Within HSE06, SnZnSe2 (P3m1) (remark: doubtful: it includes the strain energy of another functional's geometry) is found to have an enthalpy of formation of -0.49 eV/atom. YGaGe (P63/mmc) was studied in r2SCAN, where its enthalpy of formation equals -0.69 eV/atom. Within PBEsol, Hg2Be2SeTe3 (P3m1) is found to have an enthalpy of formation of -0.18 eV/atom. VIrGe (P-42m) was studied in GAM, where its enthalpy of formation equals 0.08 eV/atom. SrTaNO2 (P4mm) was studied in SevenNet-l3i5 (machine-learned potential), where its enthalpy of formation equals -2.36 eV/atom. Within PET-OMAD-S (machine-learned potential), Zr3AlSe (Cmcm) is found to have an enthalpy of formation of -0.69 eV/atom. Within r2SCAN, ZrNbNi12Sb2 (I4/mmm) is found to have an enthalpy of formation of -0.20 eV/atom. Pt2MoTeSe5 (Cm) was studied in HSE06 (remark: doubtful: it includes the strain energy of another functional's geometry), where its enthalpy of formation equals -0.34 eV/atom. Within AM05, HfV2WO10 (P4) (remark: doubtful: it includes the strain energy of another functional's geometry) is found to have an enthalpy of formation of -2.45 eV/atom. Cd4SSeTe2 (P-4m2) was studied in r2SCAN (remark: doubtful: it includes the strain energy of another functional's geometry), where its enthalpy of formation equals -0.65 eV/atom. Within PBEsol, In4TeS3 (C2/m) (Cm order with 50% unlike pairs) (remark: doubtful: it relaxed to a cell whose proportions differ from the given one's by over 8%) is found to have an enthalpy of formation of -0.45 eV/atom. Within PBEsol, Li3MgW2Pd18 (I4mm) is found to have an enthalpy of formation of -0.24 eV/atom.